Simulation summary

| Formula | Symmetry | System | Method | Remark | Result |
|---|---|---|---|---|---|
| Mg6Ir2Ag | P-3m1 | cadmium substitutional on magnesium (next to 4 Ir and 10 Mg), 1-in-24 replacement | OFR2 | - | average DOS within approximately ±0.4 eV of the Fermi level 0.388 states/eV per atom |
| TaTi2Sn2Se10 | P3m1 | - | rVV10 | - | average DOS within approximately ±0.4 eV of the Fermi level 0.396 states/eV per atom |
| Y8CP3Se3 | R-3m | neutral C interstitial, 30-atom cell | DFT-r2SCAN | - | average DOS within approximately ±0.4 eV of the Fermi level 0.396 states/eV per atom |
| MnCuFe3Al3 | Imm2 | - | DFT-r2SCAN | doubtful: it relaxed to a cell whose proportions differ from the given one's by over 8% | average DOS within approximately ±0.4 eV of the Fermi level 0.526 states/eV per atom; spin polarization around the Fermi energy -19.36 %; maximum atom-resolved spin moment 3.719 Bohr magnetons; ΔH_mix relative to Mn2Fe3Al3 (Immm) and Cu2Fe3Al3 (Immm) -84.59 meV atom⁻¹ |
| Rh5Al | Cmmm | lead substitutional on aluminum, 1-in-6 replacement | DFT-PBEsol | - | average DOS within approximately ±0.4 eV of the Fermi level 1.141 states/eV per atom |
| PdTe2 | P-3m1 | Ir substituting for Pd, 11.1% Ir | r2SCAN+SOC | - | average DOS within approximately ±0.4 eV of the Fermi level 0.449 states/eV per atom |
| LiBa2RuO6 | Fm-3m | - | DFT-r2SCAN | - | average DOS within approximately ±0.4 eV of the Fermi level 0.380 states/eV per atom; spin polarization around the Fermi energy 73.78 %; maximum atom-resolved spin moment 0.607 Bohr magnetons |
| In2GaP2As | P-3m1 | - | WC | - | average DOS within approximately ±0.4 eV of the Fermi level 0.472 states/eV per atom |
| Ti4Si2CN | P-3m1 | neutral N vacancy, 32-atom cell | DFT-r2SCAN | - | average DOS within approximately ±0.4 eV of the Fermi level 0.457 states/eV per atom |
| TiNi2Al | P63/mmc | - | DFT-PBEsol | - | average DOS within approximately ±0.4 eV of the Fermi level 0.684 states/eV per atom |
| Mg2RhSi | P63/mmc | - | r2SCAN+D3(BJ)-ATM | doubtful | average DOS within approximately ±0.4 eV of the Fermi level 0.203 states/eV per atom |
| CaCu11Si | P-1 | neutral hydrogen interstitial, cell size N_atoms = 26 | r2SCAN+D3(BJ) | - | average DOS within approximately ±0.4 eV of the Fermi level 0.295 states/eV per atom |
| monoclinic WP2 | - | yttrium substitutional on tungsten, 1-in-12 replacement | TM | - | average DOS within approximately ±0.4 eV of the Fermi level 0.338 states/eV per atom |
| Y4Hf4Zn7Cd | I4/mmm | short dopant–dopant distance | DFT-r2SCAN | - | average DOS within approximately ±0.4 eV of the Fermi level 0.627 states/eV per atom; energy of the pair relative to the two isolated defects -0.062 eV |
| HfZrTa2Te8 | P-3m1 | iodine substitutional on tellurium (site 1 of 4), 1-in-24 replacement | optB88-vdW | - | average DOS within approximately ±0.4 eV of the Fermi level 0.476 states/eV per atom |
| HfZr2Sc3CoBi2 | Amm2 | - | r2SCAN+rVV10 | - | average DOS within approximately ±0.4 eV of the Fermi level 0.789 states/eV per atom; ΔH_mix relative to Hf4Zr2CoBi2 (Amm2) and Zr2Sc4CoBi2 (Amm2) 44.46 meV atom⁻¹ |
| HfMoGe | P31m | - | DFT-HSE06 | - | average DOS within approximately ±0.4 eV of the Fermi level 0.609 states/eV per atom |
| Ag5Al2 | P-1 | gallium substitutional on aluminum, 1-in-8 replacement | DFT-HSE06 | - | average DOS within approximately ±0.4 eV of the Fermi level 0.242 states/eV per atom |
| IrCoZn6 | Pmm2 | Mg substituting for Zn (site 1 of 4), 1 in 24 | DFT-r2SCAN | - | average DOS within approximately ±0.4 eV of the Fermi level 0.418 states/eV per atom |
| NbWS3Se | P3m1 | phosphorus substitutional on selenium (site 1 of 2), x_P = 25% | DFT-HSE06 | - | average DOS within approximately ±0.4 eV of the Fermi level 0.403 states/eV per atom |
| Pd5Ni4 | Immm | copper substitutional on nickel, x_Cu = 8.33% | DFT-r2SCAN | - | average DOS within approximately ±0.4 eV of the Fermi level 0.894 states/eV per atom; spin polarization around the Fermi energy -66.82 %; total spin magnetic moment of the cell 14.48 Bohr magnetons; maximum atom-resolved spin moment 1.038 Bohr magnetons |
| Pt4SSe4Te3 | Cm | neutral sulfur-on-platinum antisite defect (next to 5 Se and 1 Te), cell size N_atoms = 24 | BEEF-vdW | - | average DOS within approximately ±0.4 eV of the Fermi level 0.301 states/eV per atom |
| perovskite LiNiH3 | - | neutral boron interstitial, cell size N_atoms = 40 | DFT-r2SCAN | - | average DOS within approximately ±0.4 eV of the Fermi level 0.143 states/eV per atom |
| RuCo5Cu2 | P-6m2 | manganese substitutional on cobalt (site 2 of 3), x_Mn = 20% | DFT-HSE06 | - | average DOS within approximately ±0.4 eV of the Fermi level 0.396 states/eV per atom; spin polarization around the Fermi energy -32.38 %; total spin magnetic moment of the cell 11.86 Bohr magnetons; maximum atom-resolved spin moment 3.584 Bohr magnetons |